With r2SCAN meta-GGA, we obtain for SrTiPd6 (space group P4/mmm) a plasma frequency of 3.12 eV, a rms Fermi velocity of 3.83 ×10⁵ m/s, a resistivity times mean free path of 22.6 ×10⁻¹⁶ Ω m², a lowest plasma frequency of 2.94 eV, a highest plasma frequency of 3.46 eV and a resistivity times mean free path along best axis of 22.0 ×10⁻¹⁶ Ω m².

With r2SCAN meta-GGA, we obtain for tetragonal YTiTaIr2 (space group I-4m2) a mean Bader basin volume (Y) of 16.1 Å³, a mean Bader basin volume (Ti) of 10.4 Å³, a mean Bader basin volume (Ta) of 15.9 Å³ and a mean Bader basin volume (Ir) of 28.3 Å³.

With r2SCAN+rVV10, we obtain for triclinic C14H10N2NiO4S4 (space group P-1) an electron mass (at 11° from [11−1]) of 0.62 m_e, an electron mass (at 11° from [1−1−1]) of 1.8 m_e and an electron mass (at 14° from [1−11]) of 7.5 m_e.

With r2SCAN+rVV10, we obtain for rhombohedral Cs2PbNp3S8 (space group R3m) an electron effective mass of 18.00 m_e.